Crystal & Case & Functional & Remark & Electronic energy change of the reaction, ΔE [eV] & ΔrG at 200 °C, pi = 1 bar for every gas [eV] & ΔrG at 300 °C, pi = 1 bar for every gas [eV] & ΔrG at 400 °C, pi = 1 bar for every gas [eV] \\
\hline
conversion of gaseous WF6 + 2 NH3 into solid W and gaseous N2 + 6 HF & - & r2SCAN+rVV10//rev-vdW-DF2 & this method missed its lab check, putting depositions too far uphill & 4.92 & 2.01 & 1.46 & 0.90 \\
reaction Ti(N(CH3)2)4(g) + Si2H6(g) → TiSi2(s) + 2 HN(CH3)2(g) + 2 CH3NCH2(g) + 3 H2(g) & - & r2SCAN+rVV10//rev-vdW-DF2 & this method missed its lab check, putting depositions too far uphill & 2.37 & -0.89 & -1.52 & -2.14 \\
deposition of solid Pt by PtF6(g) + Al(CH3)3(g) → Pt(s) + AlF3(g) + 3 CH3F(g) & - & rev-vdW-DF2 & this method missed its lab check, putting depositions too far uphill & -10.98 & -11.98 & -12.20 & -12.42 \\
gas–solid reaction 5 Mo(CO)6(g) + 3/2 Si2H6(g) → Mo5Si3(s) + 30 CO(g) + 9/2 H2(g) & - & RPBE//rev-vdW-DF2 & this method missed its lab check, putting depositions too far uphill & 19.47 & -0.79 & -4.63 & -8.42 \\
reaction Cu(P(CH3)3)Cp(g) + 1/3 NH3(g) → Cu(s) + CpH(g) + P(CH3)3(g) + 1/6 N2(g) & - & RPBE//rev-vdW-DF2 & this method missed its lab check, putting depositions too far uphill & -0.10 & -0.69 & -0.79 & -0.89 \\
reaction Ir(CH2CHCH2)3(g) → Ir(s) + CH2CCH2(g) + 3 C2H2(g) + 5/2 H2(g) & - & r2SCAN+rVV10//rev-vdW-DF2 & this method missed its lab check, putting depositions too far uphill & 8.10 & 3.30 & 2.47 & 1.63 \\
reaction ZrCpCl3(g) + 47/4 Al(CH3)3(g) → ZrAl3(s) + 23/4 Al(CH3)2Cp(g) + 3 AlCl(g) + 95/4 H2(g) & - & RPBE//rev-vdW-DF2 & this method missed its lab check, putting depositions too far uphill & 18.06 & 6.10 & 4.35 & 2.56 \\
reaction TiCl4(g) + 2 (CH3)3CNH2(g) → TiN(s) + CH3C(CH2)CH3(g) + CH3C(CH3)NH(g) + CH3(g) + 4 HCl(g) & - & rev-vdW-DF2 & this method missed its lab check, putting depositions too far uphill & 5.50 & 2.04 & 1.46 & 0.88 \\
the reaction MoO2I2(g) + 2 NH3(g) → Mo(s) + H2(g) + I2(g) + N2(g) + 2 H2O(g) & - & RPBE//rev-vdW-DF2 & this method missed its lab check, putting depositions too far uphill & 2.51 & 1.09 & 0.85 & 0.60 \\
the reaction Ru(tmm)(CO)3(g) + 26/9 O3(g) → Ru(s) + 4 CO2(g) + 3 CO(g) + 7/3 H2(g) + 2/3 H2O(g) & tmm: trimethylenemethane & r2SCAN+rVV10//rev-vdW-DF2 & this method missed its lab check, putting depositions too far uphill & -19.77 & -24.10 & -24.91 & -25.71 \\
reaction 5 TiCpCl3(g) + 31/4 Si3H8(g) → Ti5Si3(s) + 5 cyclo[CH(SiH3)CHCHCHCH](g) + 15/2 SiCl2(g) + 8 H2(g) + 31/4 SiH4(g) & - & RPBE//rev-vdW-DF2 & this method missed its lab check, putting depositions too far uphill & 14.67 & 4.98 & 3.19 & 1.43 \\
the reaction Co(EtCp)2(g) + 28 H2O(g) → Co(s) + 14 CO2(g) + 37 H2(g) & - & rev-vdW-DF2 & this method missed its lab check, putting depositions too far uphill & 13.23 & -4.39 & -6.70 & -9.11 \\